Simulation summary

At the PBEsol level, ordered Ga$_{0.8}$Al$_{0.2}$N [I$\bar{4}$] shows a transverse acoustic velocity v$_T$ in polycrystalline form of 4.421 km/s and a Debye temperature Θ$_D$ from the average sound velocity of 654.3 K.
At the MACE-MPA-0+D3(BJ) (machine-learned potential) level, ordered Si$_{0.25}$Ge$_{0.75}$C [P$\bar{4}$3m] shows a transverse acoustic velocity v$_T$ in polycrystalline form of 4.729 km/s and a Debye temperature Θ$_D$ from the average sound velocity of 687.3 K.